{"formula": "a-InGaZnO4 at a low density of 5.53 g/cm³", "case": "In atom (neighbours O at 2.10, 2.10, 2.19, 2.21, 2.22 and 2.35 Å; nearest metal In at 3.23 Å; 4.65 Å from the defect) at an O vacancy with one H 2.4 Å away (charge 0; as H on metal; the missing O was bonded to 2 In and 1 Zn; the metals nearest to the vacant site are In at 1.9 Å, In at 2.3 Å, Zn at 2.4 Å, In at 3.2 Å and Zn at 3.3 Å)", "xc": "r²SCAN", "remark": "a learned potential made the glass; this form is never the stable one in HSE06", "integrated s spin density within the atom's PAW sphere [electrons]": 0.003, "atomic p spin population (PAW sphere) [electrons]": 0.000, "nd↑ − nd↓ in the atom's PAW sphere [electrons]": 0.001}